Computed values

When Au4MnO4 (space group I-42m, #121) (+1.5% axial strain in the [001] direction) is calculated with PBE, the N(E) within ~0.2 eV of E_F is 0.400 states/eV per atom, the spin polarization near the Fermi level is 62.38 %, the largest single-site spin moment (m_max) is 0.645 Bohr magnetons, the ΔE vs. the undeformed cell is 0.509 meV per atom and the uniaxial stress σ (positive in tension) is 0.843 GPa.

We ran LDA on ordered Sn0.375Si0.625 (space group C2/c, #15) (-3.6% axial strain in the [100] direction) and found that its calculated direct gap E_g,dir is 0.272 eV.

When hcp lithium is calculated with PBE, the bulk resistivity × MFP, basal plane is 9.851 10⁻¹⁶ Ω m² and the (ρλ)_c is 9.331 10⁻¹⁶ Ω m².

When ordered KHgP0.5Sb0.5 (space group P-6m2, #187) is calculated with MACE-MPA-0+D3(BJ) (machine-learned potential), the ΔH_f is -0.27 eV atom⁻¹.

When a 2D sheet of Mg3CuCl8 (biaxially strained in plane by +0.8%) is calculated with PBEsol, the N(E) within ~0.2 eV of E_F is 0.363 states/eV per atom, the spin polarization near the Fermi level is -98.29 % and the largest single-site spin moment (m_max) is 0.501 Bohr magnetons.

We ran PBEsol on BAl2N3 (space group P63mc, #186) and found that its static dielectric constant is 11.0.

When Pb3MgS4 (space group R-3m, #166) is calculated with LDA, the cell volume per atom is 23.4 A^3/atom.

We ran PBE on CeYCo4Si4 (space group C2/m, #12) (-1% isotropic strain within the (001) plane) and found that its ΔE vs. the undeformed cell is 2.745 meV per atom and its average in-plane stress (tensile positive) is -2.941 GPa.

We ran PBEsol on MgRuSn4 (space group I4/mcm, #140) (remark: doubtful: it includes the strain energy of another functional's geometry) and found that its ΔH_f is -0.25 eV atom⁻¹.

We ran PBEsol on Li4CaSe2I2 (space group P4/mmm, #123) (lattice fixed to that of Li4SrSe2I2) and found that its average nearest-neighbor distance is 2.677 Å and its average of the 6 shortest interatomic distances from the Ca site is 3.149 Å.

When Ga3AlSb4 (space group P3m1) (+2.25% shear strain between [1-100] and [11-20]) is calculated with PBEsol, the ΔE vs. the undeformed cell is 1.543 meV per atom and the tangential stress is 0.680 GPa.

We ran PBEsol on BeCd2HgTe4 (space group Pmm2) and found that its calculated bandgap is 0.59 eV.